First-principles data

| Crystal | Theory | d(C_ads–Cu_surf), shortest [Å] | Longest C-H bond length in the adsorbate [Å] | r(C–C) within the adsorbate [Å] |
|---|---|---|---|---|
| CH₂CH/Cu(111) | rev-vdW-DF2 | 1.98 | 1.12 | 1.38 |